[hybrid DFT (HSE06)] 2H-aluminum nitride, vacancy–Ge complex (VN–GeAl), spin state with total moment 0 μB for defect charge -2 and 1 μB for defect charge -3: mass-weighted displacement ΔQ between the charge states (-2/-3) = 2.57 amu^½ Å, largest displacement of an atom between the charge states (-2/-3) = 0.31 Å
[hybrid DFT (HSE06)] C [Fd-3m], Mg on C's site, net spin 2 μB at charge 0 and 1 μB at charge -1: mass-weighted displacement ΔQ between the charge states (0/-1) = 0.37 amu^½ Å, largest displacement of an atom between the charge states (0/-1) = 0.06 Å